- (100)-oriented In2Sr2O5 surface (space group C2/m), 4.8 Å film: HSE06 hybrid DFT mean nearest-neighbour (NN) spacing 2.229 Å, extent of the slab's atomic coordinates along the surface normal 2.598 Å, minimum interatomic distance 2.102 Å
- Co8Mo (space group I4/mmm): EAM (force field) (remark: doubtful: it relaxed to a cell whose proportions differ from the given one's by over 8%) frequency of the lowest Γ-point optical mode (negative values denote imaginary frequencies) 122.4 1/cm